crystal; space group; system; functional; Al-27 nuclear magnetic shielding σ averaged over sites [ppm]; spread of ²⁷Al isotropic shieldings across sites [ppm]
Sr3Al3N5; P-1; element: Al; r²SCAN-L; 493; 6